r2SCAN+D3(BJ) run on Cd3ZnS3Se in Cm, (010) surface, 8.1 Å film finished: CBM depth below vacuum = 3.96 eV
DFT (PBEsol) run on CdSnZnO₃ in P2₁/m, (010) surface plane, 4.4 Å film finished: CBM depth below vacuum = 4.26 eV
MS-PBEl run on FrNaH2 in P4/nmm, (100) surface, 13.5 Å film finished: CBM depth below vacuum = 0.66 eV
r2SCAN+rVV10 run on ordered AlAs₀.₂Sb₀.₈ in Imm2, (100) surface plane, 4.3 Å film finished: CBM depth below vacuum = 3.71 eV
HSE06 hybrid DFT run on Sc5AlN6 in Cmmm, (010) surface, 13.2 Å film finished: CBM depth below vacuum = 2.66 eV
r2SCAN meta-GGA run on Hf₂SnSe₆, neutral missing Se atom in a sheet, 36-atom cell finished: CBM depth below vacuum = 5.34 eV
DFT (PBEsol) run on Cs₂ThI₆ in P3̄m1, (101̄0) surface plane, 14.5 Å film finished: CBM depth below vacuum = 2.46 eV
DFT-LDA run on GaAlAsSb in Pmm2, (100) surface, 18.8 Å film finished: CBM depth below vacuum = 4.39 eV